Within DFT (r2SCAN), MgAgInSe2S (Cm) is found to have a density of 4.620 g/cm³, a mean distance to the nearest neighbour of 2.522 Å, a lattice constant a of 13.89 Å, a lattice constant b of 4.158 Å, a lattice constant c of 5.998 Å and a β of the conventional cell of 115.0 °.